Computed values

Compound & Case & Method & Remark & Result \\
\hline
gaseous LuBr2 & name: lutetium dibromide & binary-encounter-Bethe (BEB) theory on G0W0 levels//ωB97X-D3(BJ) & not checked against measurements & electron-impact ionization rate coefficient (Maxwellian electrons, kT = 2 eV) 7.8e-16 m³/s; electron-impact ionization rate coefficient (Maxwellian electrons, kT = 3 eV) 5e-15 m³/s; electron-impact ionization rate coefficient (Maxwellian electrons, kT = 5 eV) 2.7e-14 m³/s; electron-impact ionization rate coefficient (Maxwellian electrons, kT = 10 eV) 1.2e-13 m³/s \\
gaseous MoF4Cl & name: chlorotetrafluoromolybdenum & binary-encounter-Bethe (BEB) theory on G0W0 levels//ωB97X-D3(BJ) & not checked against measurements & electron-impact ionization rate coefficient (Maxwellian electrons, kT = 2 eV) 8e-17 m³/s; electron-impact ionization rate coefficient (Maxwellian electrons, kT = 3 eV) 9.5e-16 m³/s; electron-impact ionization rate coefficient (Maxwellian electrons, kT = 5 eV) 8.6e-15 m³/s; electron-impact ionization rate coefficient (Maxwellian electrons, kT = 10 eV) 5.9e-14 m³/s \\
gaseous ZnHMe & name: hydrido(methyl)zinc & binary-encounter-Bethe (BEB) theory on G0W0 levels//ωB97X-D3(BJ) & not checked against measurements & electron-impact ionization rate coefficient (Maxwellian electrons, kT = 2 eV) 1.7e-16 m³/s; electron-impact ionization rate coefficient (Maxwellian electrons, kT = 3 eV) 1.4e-15 m³/s; electron-impact ionization rate coefficient (Maxwellian electrons, kT = 5 eV) 9.2e-15 m³/s; electron-impact ionization rate coefficient (Maxwellian electrons, kT = 10 eV) 4.7e-14 m³/s \\
gaseous Pd(hfac) & name: (hexafluoroacetylacetonato)palladium & binary-encounter-Bethe (BEB) theory on Hartree-Fock orbitals with an ωB97M-V threshold & not checked against measurements; its ionization threshold is unsure & electron-impact ionization rate coefficient (Maxwellian electrons, kT = 2 eV) 2.5e-16 m³/s \\